MgInGaTe4 (#82) | r²SCAN | energy of formation -0.6 eV per atom
Mg3Nb2O8 (#64) | r2SCAN+rVV10 | bulk modulus 112 GPa